Calculated properties

With PBEsol ΔSCF on r2SCAN+rVV10 geometries, we obtain for a surface Hf atom (bonded to 5 O, and to 2 Cl of the adsorbate; 0.8 Å below the adsorbate-free surface's top heavy atom) beside intact adsorbed TaCl5 on clean monoclinic HfO$_2$(001) slab (coverage 0.95 per nm²) (remark: its lab check passed, but had no case like this; the surface is metastable, as it has a lower form; at best metastable, as a reacted form is lower; less sure for a transition metal in a compound) a Hf 4f7/2 core-level shift with respect to the substrate line of 0.18 eV.